a-SiO2 slab with 4.1 surface OH per nm², reaction [C2H3O2]* + AlMe2(OiPr) → Me* + [C2H3O2]AlMe(OiPr) (AlMe2(OiPr) = isopropoxodimethylaluminium) at a full inhibitor layer of acetic acid (bound by AcOH + OH* → C2H3O2* + H2O; 3.4 per nm²), less one molecule per cell,, 1.45 nm² periodic slab, gas held at 10 Pa / transition-state theory on rev-vdW-DF2//r²SCAN+rVV10 (remark: not checked against measurements; a higher saddle may lie on the way; an unconfirmed saddle; one patch of a glass that a learned potential made; the slab has a lower form; with estimated vibrations) / log10 of the rate constant from the adsorbed state in s⁻¹ at 250 °C: -2.3